Computed values

compound	method	remark	base-10 logarithm of the forward reaction rate constant in s⁻¹ at 200 °C	base-10 logarithm of the forward reaction rate constant in s⁻¹ at 300 °C	base-10 logarithm of the forward reaction rate constant in s⁻¹ at 400 °C	log10 of the backward rate constant in site⁻¹ s⁻¹ at 300 °C and unit coverages
carbon-depositing step CHC* → CH* + C* on the (110) face of molybdenum	harmonic transition-state theory on rev-vdW-DF2	this method missed its lab check on barriers	-0.3	2.1	3.8	1.3